Simulation summary

## GeSe₂ in the amorphous state, reaction Ge-Se + H2 → Ge-H + H-Se of one molecule with one Ge-Se bond, one 2.36 Å bond taken as typical, in a 102° Ge–Se–Ge linkage with 4 Se on the attacked Ge and 2 Ge on the leaving-group Se, on reaching the transition state
r2SCAN+rVV10 results
remark: a learned potential made the glass
attacked-Ge Bader charge: 1.06 e
Bader charge on the leaving Se atom: -0.57 e
Bader charge of the molecule-derived attacking H: -0.20 e
partial charge (Bader) on the transferred H: 0.15 e